Calculated properties

RPBE-D3//r2SCAN+rVV10 gives AlMe2Cl adsorbed on β-Si3N4(0001) with 6.0 Si-H and 6.0 NH per nm² (coverage 0.67 per nm², intact) (remark: not checked against measurements; counts from the monomer, though the vapour can be largely dimers) a ΔE_ads (negative means binding) of -1.06 eV.